Compound  Space group  Case  Method  Remark  Result
Si(100)-(2×1):F with one F on each dimer atom  -  etch step (*Ge)2(*SiF)SiF + HF(g) → (*Ge)2SiF2 + *SiHF (HF breaking the Si-Si dimer bond; Ge in place of two of the site's Si neighbours), 1.18 nm² supercell  r2SCAN+rVV10  not checked against measurements  adsorption energy E_ads prior to reaction, with negative values for exothermic adsorption -0.35 eV; reaction energy from the separated reactants to the product -1.70 eV
Al(CH3CH(CH2)CH3)Cl(ads) → Al(CH3CH(CH2)CH3)(ads) + Cl(ads) on γ-TiAl(110) (Al termination)  -  -  harmonic transition-state theory on optB88-vdW//rev-vdW-DF2  the same calculation in rev-vdW-DF2 missed its lab check on barriers  log10 of the forward rate constant in s⁻¹ at 200 °C 10.8; log10 of the forward rate constant in s⁻¹ at 300 °C 11.1; log10 of the forward rate constant in s⁻¹ at 400 °C 11.3; log10 of the reverse reaction rate per site in s⁻¹ at unit coverages and 300 °C 12.2
single Pd atom on free-standing graphene with a single C vacancy (biaxial tension, 4%)  -  -  r2SCAN+rVV10  this method missed its lab check; the saddle is unconfirmed  relative energy of the permeation transition state (reference: isolated atom) -4.69 eV; formation energy of the pass-through transition state, referenced to bulk Pd -0.26 eV; transition-state energy for passing through the sheet, relative to an adatom on the pristine sheet -2.90 eV
amorphous InGaZnO4 quenched at 270 K/ps  -  O atom (neighbours Ga at 1.87 Å (which has 4 O), In at 2.14 Å (6 O), In at 2.25 Å (6 O), In at 2.33 Å (6 O)), melt-quench model no. 3, without defects, 1 eV smearing, energy calibration from the experimental ZnO peak position  LAK with a full core hole on r2SCAN geometries  such values missed their lab check; a learned potential made the glass  O K-edge absorption threshold (taken at a cross-section of 0.25 Mb) 532.48 eV; O K-edge absorption centroid position in the 528–548 eV window 538.22 eV; 1st peak energy in O K-XANES (of 3 peaks) 533.9 eV; O K-edge photoabsorption peak location (no. 2 of 3) 537.5 eV; energy of the 3rd of 3 absorption maxima at the oxygen K edge 545.2 eV
gaseous MoCp2F2  -  name: bis(cyclopentadienyl)difluoromolybdenum  binary-encounter-Bethe (BEB) theory on Hartree-Fock orbitals with an ωB97M-V threshold  not checked against measurements; Hartree-Fock's electronic state may differ from DFT's  Maxwellian electron-impact ionization rate coefficient at T_e = 2 eV 1.2e-15 m³/s; Maxwellian electron-impact ionization rate coefficient at T_e = 3 eV 6.7e-15 m³/s; Maxwellian electron-impact ionization rate coefficient at T_e = 5 eV 3.6e-14 m³/s; Maxwellian electron-impact ionization rate coefficient at T_e = 10 eV 1.8e-13 m³/s
surface product of Ru(CpEt)2 + O-H* → O-Ru(CpEt)* + HCpEt on a-Al2O3 with 7.2 OH sites per square nanometer  -  reaction Ru(EtCp)* + H2 → RuH* + EtCpH, surface cell area 1.11 nm²  rev-vdW-DF2//r2SCAN+rVV10  not checked against measurements; a lower path may exist; a structure isn't fully relaxed; one patch of a glass that a learned potential made; the reference surface relaxed to a lower form; the slab has a lower form  E_TS relative to the separated reactants 1.09 eV
ZnF2(s)  P42/mnm  etch reaction ZnF2(s) + 2 CH3OH(g) → Zn(OCH3)2(g) + 2 HF(g)  HSE06-D3(BJ)//r2SCAN+rVV10  only r2SCAN+rVV10 has a lab check's verdict  overall ΔE per removed atom 3.35 eV
zinc selenide  F-43m  (111) ISF, with a periodicity of 46 Å  TASK on r2SCAN geometries  not checked against measurements; a shift away from the gap comes only from the repetition  calculated narrowing of the energy gap E_g -0.006 eV; valence band maximum relative to that of the perfect crystal 0.005 eV; E_CBM − E_CBM(perfect crystal) 0.011 eV
the gas-phase dissociative ionization e⁻ + PtI2 → PtI + I⁺ + 2 e⁻  -  -  CCSD(T)//ωB97X-D3(BJ)  not checked against measurements; includes a large, rough spin-orbit shift  minimum energy thermochemically required for the reaction at 0 K 12.82 eV
polar orthorhombic (Pca21) Hf0.5Zr0.5O2 with Y on 6.25% of the cation sites and compensating vacancies on 1.56% of the O sites  -  (001) film at +2% biaxial strain, one quasi-random Hf15Zr15Y2O63 cell, single domain, axis 1 the long one and 3 along the polarization as counted from fluorite  DFT-PBEsol  not checked against measurements  elastic constant C11 253 GPa; elastic constant C22 344 GPa; elastic constant C33 333 GPa; elastic constant C23 107 GPa; elastic constant C13 79 GPa; elastic constant C12 82 GPa
an O vacancy near the interface of amorphous Al2O3 on amorphous InGaZnO4  -  0.2 Å into the amorphous InGaZnO4 from interface 1, total charge 0, reaction: the O vacancy + H2 → 2 H on its cations  hybrid DFT (HSE06)  one path at one site in one model; not checked against measurements  energy change from the isolated neutral site and gaseous H2 to the initial state 0.48 eV; final-state energy on the reaction path, measured from the unreacted neutral site and isolated H2 0.88 eV
an isolated pair of neutral Ge and Os atoms  -  lowest electronic state found, the interaction energy over the bare nuclei's repulsion  scalar-relativistic r2SCAN  not checked against measurements  interatomic screening function at 0.35 Å separation 0.0838; interatomic screening function at 0.4 Å separation 0.0652; interatomic screening function at 0.45 Å separation 0.0516; interatomic screening function at 0.5 Å separation 0.0412; interatomic screening function at 0.6 Å separation 0.0259; interatomic screening function at 0.7 Å separation 0.0165
transition state in the aqueous cleavage of the Si-C bond of Si(OSiH3)3-CH3 (a cluster model of a low-k organosilicate) by HF  -  3 further explicit waters, etchant at 1 mol/L, direct path with no adduct; at this point: Si-F forms, Si-C breaks and 4 H transfers  B3LYP-D4/C-PCM  -  d(Si–C) for the bond to the leaving group 2.044 Å; imaginary frequency magnitude 1233 1/cm; d(Si–F) of the forming bond 1.739 Å; attack angle relative to the bond to the leaving group 83 deg
antipolar orthorhombic (Pbca) Hf0.5Zr0.5O2 with Ge on 6.25% of the cation sites  -  clamped to the polar phase's (111) plane at -1% biaxial strain, in its own lowest orientation, one quasi-random Hf15Zr15Ge2O64 cell  r2SCAN+rVV10  not checked against measurements  total energy relative to the ferroelectric orthorhombic (Pca2_1) film 0.1 meV per formula unit
quartz (silica)  P3221  substitutional Sn on the Si site paired with substitutional Mg on the Si site, total magnetic moment 0 μB for q = 0 and 1 μB for q = -1  DFT (r2SCAN)  it has rearranged away from the named sites; this method missed its lab check  (0/−1) CTL above the VBM 2.14 eV; (0/−1) CTL below the CBM 4.47 eV
interstitial O at the coincidence interface of C54 TiSi2(001) with Ru(0001)  -  1 solute atom per 0.79 nm², 1:3 surface cell match, 29.9° rotation, Ru strained by 2% and 1.4%, a < b < c setting  DFT (r2SCAN)  this method missed its lab check; an idealized interface, with no sites tried inside the Ru; the conductor would break within itself first  Rice-Wang strengthening energy per solute atom (positive = strengthening, negative = embrittling), solute remaining on the TiSi2 surface -2.32 eV; ΔW_sep (solute on the TiSi2 fracture surface) -0.47 J m-2